When Cl substituting for F (site 2 of 4) in BaFe2F8 [C2] (1 in 24) is calculated with HSE06, the cell parameter a is 14.17 angstrom, the lattice constant b is 4.709 angstrom, the length of lattice vector c is 4.850 angstrom, the mean dopant–nearest-neighbour distance is 2.283 angstrom and the volumetric strain based on volume per atom is 3.563 %.

We ran r²SCAN on Pd substituting for Rh (next to 6 Rh and 6 Ru) in Ru3RhPt [P3m1, #156] (25% Pd doping) and found that its cell parameter a is 2.721 angstrom, its length of lattice vector c is 21.81 angstrom, its average distance from the dopant site to its 12 nearest neighbors is 2.743 angstrom and its volumetric strain based on volume per atom is 0.449 %.

When Au substituting for Ag in LuAgSn [P-62m] (11.1% Au) is calculated with r²SCAN, the cell parameter a is 7.281 angstrom, the length of lattice vector c is 4.405 angstrom, the average distance from the dopant site to its 12 nearest neighbors is 3.165 angstrom and the volumetric strain based on volume per atom is -0.126 %.

When Ge substituting for Si in LaAu6Si2 [P4/mmm, #123] (site fraction 1/8) is calculated with r²SCAN, the cell parameter a is 4.391 angstrom, the length of lattice vector c is 8.761 angstrom, the average distance from the dopant site to its 5 nearest neighbors is 2.576 angstrom and the volumetric strain based on volume per atom is 0.530 %.

When S substituting for O in ferroelectric LiNbO3 [R3c] (1 in 24) is calculated with r²SCAN, the cell parameter a is 5.228 angstrom, the length of lattice vector c is 14.06 angstrom, the average distance from the dopant site to its 4 nearest neighbors is 2.356 angstrom and the volumetric strain based on volume per atom is 3.876 %.

We ran r²SCAN on La2Pt3HfGe4 [C222] and found that its cell parameter a is 6.106 angstrom, its lattice constant b is 6.108 angstrom and its length of lattice vector c is 10.85 angstrom.

We ran r²SCAN on Ru substituting for Mo in TaWMoN3 [P3, #143] (site fraction 1/6) and found that its cell parameter a is 5.146 angstrom, its length of lattice vector c is 2.889 angstrom and its volumetric strain based on volume per atom is 0.380 %.

When Re substituting for W in delta-WN [P-6m2, #187] (site fraction 1/18) is calculated with r²SCAN, the cell parameter a is 2.840 angstrom, the length of lattice vector c is 2.945 angstrom, the average distance from the dopant site to its 6 nearest neighbors is 2.376 angstrom and the volumetric strain based on volume per atom is 1.087 %.

We ran r²SCAN on Ta substituting for Hf in tetragonal SrHfO3 (12.5% Ta doping) and found that its cell parameter a is 5.732 angstrom, its length of lattice vector c is 8.280 angstrom, its average distance from the dopant site to its 6 nearest neighbors is 2.024 angstrom and its volumetric strain based on volume per atom is -0.539 %.

We ran r²SCAN on Zr3TiMoC5 [Cm, #8] and found that its cell parameter a is 5.586 angstrom, its lattice constant b is 3.225 angstrom and its length of lattice vector c is 13.30 angstrom.

We ran HSE06 on ScBiO4 [Cmmm, #65] and found that its cell parameter a is 6.709 angstrom, its lattice constant b is 6.979 angstrom, its length of lattice vector c is 3.264 angstrom, its ρ is 6.910 g/cm³, its average nearest-neighbour interatomic distance is 2.076 angstrom and its average distance from Bi to its 6 nearest neighbors is 2.093 angstrom.

We ran r²SCAN on Li substituting for Ga (site 3 of 3) in Y4ZnGa3 [Pmm2, #25] (site fraction 1/12) and found that its cell parameter a is 4.160 angstrom, its lattice constant b is 4.206 angstrom, its length of lattice vector c is 10.98 angstrom, its average distance from the dopant site to its 2 nearest neighbors is 2.610 angstrom and its volumetric strain based on volume per atom is 0.411 %.